{"compound": "amorphous-phase InGaZnO4", "system": "Ga atom (with a share of the trapped electrons; neighbours O at 1.86, 1.89 and 1.91 Å; nearest metal Ga at 2.71 Å; 1.53 Å from the defect) at an O vacancy (charge 0; the missing O was bonded to 1 In, 2 Ga and 1 Zn; nearest metals Ga at 1.5 Å, Ga at 1.7 Å, Zn at 2.2 Å, In at 2.4 Å and Ga at 3.5 Å)", "method": "r2SCAN meta-GGA", "remark": "not checked against measurements; a learned potential made the glass; with the core hole its sign may differ", "initial-state Ga 1s binding-energy shift (relative to its element's mean in the defect-free film) [eV]": 0.07, "initial-state Ga 1s binding-energy shift (relative to the same atom without the defect) [eV]": 0.25}
{"compound": "amorphous-phase Ga2O3", "system": "Ga atom (bonded to 5 O; to 4 O without the defect; 3.32 Å from the defect) at an O vacancy (charge 0; the missing O was bonded to 3 Ga; nearest metals Ga at 1.5 Å, Ga at 1.6 Å, Ga at 2.5 Å, Ga at 3.3 Å and Ga at 3.3 Å)", "method": "r2SCAN meta-GGA", "remark": "not checked against measurements; a learned potential made the glass; with the core hole its sign may differ", "initial-state Ga 1s binding-energy shift (relative to its element's mean in the defect-free film) [eV]": -0.09, "initial-state Ga 1s binding-energy shift (relative to the same atom without the defect) [eV]": -0.04}